First-principles data

cubic boron nitride, Ni on the B site (Ni_B), charge -1, spin 1, about Cs symmetry, nucleus: B with 4 N at 1.50 to 1.58 Å, 2.64 Å from the atom with the most spin, mean of 2 alike
functional: PBEsol on HSE06 geometries
¹¹B isotropic HFCC: -2.40 MHz
¹¹B anisotropic hyperfine constant b (A∥ = a + 2b): 1.06 MHz
¹¹B quadrupolar coupling constant CQ: -0.60 MHz
Voronoi spin population of the atom: -0.001 electrons